Simulation summary

1. a-In–Ga–Zn–O with cation ratio In:Ga:Zn = 2:1:2, Zn atom (bonded to 4 O; 2.69 Å from the defect) at an O vacancy holding two H (charge +2; as one H on metal and a hydroxyl; the missing O was bonded to 2 In and 2 Zn; nearest metals In at 2.2 Å, In at 2.6 Å, Zn at 2.7 Å, Zn at 3.0 Å and In at 3.8 Å): DFT-r2SCAN (remark: such values missed their lab check; a learned potential made the glass; the structure isn't a minimum in HSE06; the sign means little, as η is near 1) C_Q (e²qQ/h) of ⁶⁷Zn -36.9 MHz, quadrupole asymmetry parameter η 0.94